Computed values

diffusion Monte Carlo on cohesion (with LDA's fixed nodes, against r2SCAN) run on Sb2O5 (C2/c) finished: change in cohesive energy on going from DFT to diffusion QMC = 0.15 eV atom⁻¹